Simulation summary

| Compound | Case | Method | Effective coordination of Gd atoms | Mean bond distance of Gd to its bonded neighbours [Å] | Effective coordination of O atoms | Mean bond distance of O to its bonded neighbours [Å] |
|---|---|---|---|---|---|---|
| antipolar orthorhombic Hf0.5Zr0.5O2 (Pbca) with 6.25 cat.% La, 6.25 cat.% Gd and charge-compensating oxygen vacancies (3.12% of O sites) | unstressed, disorder represented by a single Hf14Zr14La2Gd2O62 quasirandom cell | r2SCAN+rVV10 | 6.9 | 2.320 | 3.3 | 2.148 |